amorphous mixed oxide of indium, gallium and zinc in the atomic proportions 2:1:2, In atom (bonded to 6 O at 2.05 to 2.63 Å), undefected host, quenched structure no. 3 | r2SCAN (remark: such values missed their lab check, which had only other elements; a learned potential made the glass) | quadrupole coupling C_Q of ¹¹⁵In -265 MHz | field-gradient asymmetry η 0.49
amorphous form of InGaZnO₄, In atom (with a share of the trapped electrons; neighbours O at 2.09, 2.13 and 2.17 Å; nearest metal Ga at 2.73 Å; 1.41 Å from the defect) at an O vacancy (charge 0; the missing O was bonded to 2 In and 1 Ga; nearest metals In at 1.4 Å, Ga at 1.7 Å, In at 2.2 Å, Ga at 3.7 Å and Ga at 3.7 Å) | HSE06 on r2SCAN geometries (remark: such values missed their lab check, which had only other elements; a learned potential made the glass) | quadrupole coupling C_Q of ¹¹⁵In -211 MHz | field-gradient asymmetry η 0.62
amorphous mixed oxide of indium, gallium and zinc in the atomic proportions 4:2:3, In atom (bonded to 6 O at 2.13 to 2.53 Å), undefected host, quenched structure no. 3 | r2SCAN (remark: such values missed their lab check, which had only other elements; a learned potential made the glass) | quadrupole coupling C_Q of ¹¹⁵In -174 MHz | field-gradient asymmetry η 0.21
amorphous mixed oxide of indium, gallium and zinc in the atomic proportions 5:1:3, In atom (bonded to 6 O; 3.62 Å from the defect) at interstitial H (charge -1; as H on metal; nearest metals Zn at 1.7 Å, In at 1.8 Å, Zn at 2.6 Å, Zn at 3.1 Å and Ga at 3.2 Å) | r2SCAN (remark: such values missed their lab check, which had only other elements; a learned potential made the glass; usually not the lowest form at this charge) | quadrupole coupling C_Q of ¹¹⁵In 157 MHz | field-gradient asymmetry η 0.74
amorphous In-Zn mixed oxide with a molar In-to-Zn ratio of 1:1, In atom (bonded to 6 O; 3.48 Å from the defect) at an O vacancy (charge 0; the missing O was bonded to 1 In and 3 Zn; nearest metals Zn at 1.4 Å, Zn at 1.8 Å, Zn at 1.9 Å, In at 2.3 Å and Zn at 3.0 Å) | HSE06 on r2SCAN geometries (remark: such values missed their lab check, which had only other elements; a learned potential made the glass; the sign means little, as η is near 1) | quadrupole coupling C_Q of ¹¹⁵In 257 MHz
amorphous mixed oxide of indium, gallium and zinc in the atomic proportions 1:3:6, In atom (bonded to 5 O; 3.58 Å from the defect) at an O vacancy holding one H (charge +1; as H on metal; the missing O was bonded to 1 Ga and 2 Zn; nearest metals Ga at 1.8 Å, Zn at 1.9 Å, Zn at 2.3 Å, Zn at 2.6 Å and Ga at 3.3 Å) | r2SCAN (remark: such values missed their lab check, which had only other elements; a learned potential made the glass) | quadrupole coupling C_Q of ¹¹⁵In 205 MHz | field-gradient asymmetry η 0.67
amorphous mixed oxide of indium, gallium and zinc in the atomic proportions 3:1:1, In atom (bonded to 5 O; 3.81 Å from the defect) at an O vacancy (charge +2; the missing O was bonded to 2 In, 1 Ga and 1 Zn; nearest metals Zn at 2.1 Å, In at 2.4 Å, Ga at 2.5 Å, In at 2.7 Å and Zn at 3.3 Å) | r2SCAN (remark: such values missed their lab check, which had only other elements; a learned potential made the glass; includes a lasting rearrangement of the glass) | quadrupole coupling C_Q of ¹¹⁵In 153 MHz | field-gradient asymmetry η 0.62
amorphous mixed oxide of indium, gallium and zinc in the atomic proportions 2:1:1, In atom (bonded to 6 O; to 5 O without the defect; 2.75 Å from the defect) at interstitial H (charge +1; as a hydroxyl; nearest metals In at 2.6 Å, In at 2.8 Å, In at 2.8 Å, In at 3.0 Å and Ga at 3.1 Å) | LAK on r2SCAN geometries (remark: such values missed their lab check, which had only other elements; a learned potential made the glass; the sign means little, as η is near 1) | quadrupole coupling C_Q of ¹¹⁵In 304 MHz
amorphous In-Ga-Zn oxide (In:Ga:Zn = 2:1:3), In atom (bonded to 5 O; 3.65 Å from the defect) at interstitial H (charge -1; as a hydroxyl; nearest metals Zn at 2.5 Å, Zn at 2.5 Å, Zn at 2.6 Å, In at 2.7 Å and In at 2.7 Å) | r2SCAN (remark: such values missed their lab check, which had only other elements; a learned potential made the glass; metals trap two of the electrons, and in HSE06 such forms are almost never as stable as charge +1; includes a lasting rearrangement of the glass; the sign means little, as η is near 1) | quadrupole coupling C_Q of ¹¹⁵In -230 MHz | field-gradient asymmetry η 0.98
amorphous form of In₂O₃, In atom (bonded to 6 O at 2.09 to 2.44 Å), undefected host, quenched structure no. 4 | r2SCAN (remark: such values missed their lab check, which had only other elements; a learned potential made the glass) | quadrupole coupling C_Q of ¹¹⁵In 235 MHz | field-gradient asymmetry η 0.40
amorphous In-Ga mixed oxide with a molar In-to-Ga ratio of 1:5, In atom (bonded to 6 O; 2.75 Å from the defect) at interstitial H (charge +1; as a hydroxyl; nearest metals Ga at 2.4 Å, Ga at 2.6 Å, In at 2.7 Å, Ga at 2.9 Å and Ga at 3.6 Å) | r2SCAN (remark: such values missed their lab check, which had only other elements; a learned potential made the glass; the sign means little, as η is near 1) | quadrupole coupling C_Q of ¹¹⁵In -209 MHz | field-gradient asymmetry η 0.90
amorphous In-Ga mixed oxide with a molar In-to-Ga ratio of 2:1, In atom (bonded to 5 O at 2.09 to 2.27 Å), undefected host, quenched structure no. 1 | r2SCAN (remark: such values missed their lab check, which had only other elements; a learned potential made the glass) | quadrupole coupling C_Q of ¹¹⁵In 241 MHz | field-gradient asymmetry η 0.66
amorphous mixed oxide of indium, gallium and zinc in the atomic proportions 3:1:2, In atom (bonded to 6 O; to 7 O without the defect; 2.47 Å from the defect) at an O vacancy holding one H (charge +1; as H on metal; the missing O was bonded to 2 In, 1 Ga and 1 Zn; nearest metals Zn at 2.0 Å, In at 2.1 Å, Ga at 2.3 Å, In at 2.5 Å and Zn at 3.2 Å) | LAK on r2SCAN geometries (remark: such values missed their lab check, which had only other elements; a learned potential made the glass) | quadrupole coupling C_Q of ¹¹⁵In 234 MHz
amorphous In-Ga oxide (In:Ga = 3:1), In atom (bonded to 5 O; 2.29 Å from the defect) at an O vacancy (charge +2; the missing O was bonded to 1 In and 2 Ga; nearest metals Ga at 2.1 Å, In at 2.3 Å, Ga at 2.8 Å, In at 3.4 Å and Ga at 3.4 Å) | LAK on r2SCAN geometries (remark: such values missed their lab check, which had only other elements; a learned potential made the glass; includes a lasting rearrangement of the glass) | quadrupole coupling C_Q of ¹¹⁵In 183 MHz
amorphous In-Ga-Zn oxide (In:Ga:Zn = 10:1:1), In atom (bonded to 6 O; 2.97 Å from the defect) at interstitial H (charge -1; as H on metal; nearest metals In at 1.9 Å, In at 1.9 Å, In at 2.4 Å, Zn at 2.7 Å and In at 3.0 Å) | HSE06 on r2SCAN geometries (remark: such values missed their lab check, which had only other elements; a learned potential made the glass; usually not the lowest form at this charge) | quadrupole coupling C_Q of ¹¹⁵In 161 MHz
amorphous In-Ga-Zn oxide (In:Ga:Zn = 4:1:1), In atom (bonded to 6 O; 3.94 Å from the defect) at an O vacancy (charge 0; the missing O was bonded to 3 In and 1 Zn; nearest metals Zn at 1.9 Å, In at 2.0 Å, In at 2.1 Å, In at 2.3 Å and In at 3.7 Å) | r2SCAN (remark: such values missed their lab check, which had only other elements; a learned potential made the glass; it may ionize in a larger cell) | quadrupole coupling C_Q of ¹¹⁵In -293 MHz | field-gradient asymmetry η 0.83
amorphous In-Ga-Zn oxide (In:Ga:Zn = 5:1:6), In atom (bonded to 6 O; 2.61 Å from the defect) at interstitial H (charge -1; as a hydroxyl; nearest metals Zn at 2.4 Å, In at 2.6 Å, In at 2.8 Å, In at 2.9 Å and In at 3.1 Å) | HSE06 on r2SCAN geometries (remark: such values missed their lab check, which had only other elements; a learned potential made the glass; metals trap two of the electrons, and in HSE06 such forms are almost never as stable as charge +1; includes a lasting rearrangement of the glass) | quadrupole coupling C_Q of ¹¹⁵In -271 MHz
amorphous mixed oxide of indium, gallium and zinc in the atomic proportions 3:2:1, In atom (bonded to 5 O; to 6 O without the defect; 2.29 Å from the defect) at an O vacancy holding one H (charge -1; as H on metal; the missing O was bonded to 3 In and 1 Ga; nearest metals Ga at 1.6 Å, In at 1.7 Å, In at 2.3 Å, In at 2.5 Å and Ga at 3.7 Å) | r2SCAN (remark: such values missed their lab check, which had only other elements; a learned potential made the glass; it may ionize in a larger cell; metals trap two of the electrons, and in HSE06 such forms are almost never as stable as charge +1) | quadrupole coupling C_Q of ¹¹⁵In -210 MHz | field-gradient asymmetry η 0.27
amorphous In-Zn mixed oxide with a molar In-to-Zn ratio of 5:1, In atom (bonded to 5 O; to 6 O without the defect; 2.22 Å from the defect) at an O vacancy (charge +2; the missing O was bonded to 4 In; nearest metals In at 2.1 Å, In at 2.2 Å, In at 2.4 Å, In at 2.8 Å and In at 3.6 Å) | LAK on r2SCAN geometries (remark: such values missed their lab check, which had only other elements; a learned potential made the glass; the sign means little, as η is near 1) | quadrupole coupling C_Q of ¹¹⁵In -234 MHz
amorphous mixed oxide of indium, gallium and zinc in the atomic proportions 1:2:1, In atom (bonded to 6 O; 3.21 Å from the defect) at interstitial H (charge -1; as H on metal; nearest metals In at 1.8 Å, In at 2.6 Å, In at 3.2 Å, In at 3.4 Å and Ga at 3.4 Å) | r2SCAN (remark: such values missed their lab check, which had only other elements; a learned potential made the glass; usually not the lowest form at this charge; the sign means little, as η is near 1) | quadrupole coupling C_Q of ¹¹⁵In -185 MHz | field-gradient asymmetry η 1
amorphous In-Zn mixed oxide with a molar In-to-Zn ratio of 2:1, In atom (bonded to 6 O at 2.09 to 2.39 Å), undefected host, quenched structure no. 1 | HSE06 on r2SCAN geometries (remark: such values missed their lab check, which had only other elements; a learned potential made the glass) | quadrupole coupling C_Q of ¹¹⁵In 274 MHz
amorphous In-Zn mixed oxide with a molar In-to-Zn ratio of 1:5, In atom (bonded to 5 O; 2.60 Å from the defect) at interstitial H (charge -1; as a hydroxyl; nearest metals Zn at 2.4 Å, Zn at 2.5 Å, In at 2.6 Å, Zn at 2.7 Å and In at 2.9 Å) | LAK on r2SCAN geometries (remark: such values missed their lab check, which had only other elements; a learned potential made the glass; it may ionize in a larger cell; metals trap two of the electrons, and in HSE06 such forms are almost never as stable as charge +1) | quadrupole coupling C_Q of ¹¹⁵In 183 MHz